{"compound": "Sn–O bond cleavage in Sn(CH3)(OH)2-OSn(OH)2CH3 (tin-oxo photoresist cluster model) by HF in aqueous solution", "system": "3 further explicit waters, etchant at 1 mol/L, a path on which the metal first binds the new group", "method": "PBE0-D3(BJ)/SMD//B3LYP-D4", "remark": "this method missed its lab check; the change with temperature is unreliable; the metal has fewer neighbors than in many solids, so may react far more easily than its film; the metal may hold too few waters; ωB97M-V's barriers on metals are below measured ones; forms with a further bridge, which can be much lower, were left out", "lg(k/s⁻¹) per bond from Eyring theory at 80 °C and c(etchant) = 1 mol/L": 6.9}